Simulation summary

compound, space group, case, functional, remark, formation energy per atom [eV per atom]
AgP2VS6, -, 2D form, PET-OMat-S (machine-learned potential), not the ground state, -0.40
Nb3VRh4In2, Amm2, -, r2SCAN, -, -0.39